DFT results

At the HSE06 hybrid DFT level, the complex formed by a substitutional chlorine impurity at the oxygen site and an oxygen vacancy (Cl_O–V_O) in m-ZrO₂ (charge 0, spin 1/2, on the O site with 3 Zr at a mean 2.09 Å and the O site with 3 Zr at a mean 2.09 Å, about C1 symmetry, nucleus: Zr with 6 O at 2.03 to 2.32 Å and 1 Cl at 2.47 Å, 4.59 Å from the atom with the most spin) (remark: hardly checked against measurements for such a metal; much of the isotropic part may be the PAW potential's error; the isotropic part is numerically unsure by about 3 MHz; the orbital term is left out, and may be large; the isotropic part lacks core polarization) shows an isotropic ⁹¹Zr HFCC of -5.68 MHz.
At the r²SCAN on HSE06 geometries level, the complex formed by a substitutional fluorine impurity at the oxygen site and interstitial hydrogen (F_O–Hᵢ) in ZrSiO₄ [I4₁/amd, tetragonal] (charge -1, spin 1/2, about C1 symmetry, nucleus: Zr with 7 O at 2.19 to 2.35 Å and 1 F at 2.30 Å, with the most spin) (remark: hardly checked against measurements for such a metal; much of the isotropic part may be the PAW potential's error; the isotropic part is numerically unsure by about 3 MHz; the orbital term is left out, and may be large; the isotropic part lacks core polarization; in a test radical the isotropic part was over 25% off the all-electron value) shows an isotropic ⁹¹Zr HFCC of 136 MHz.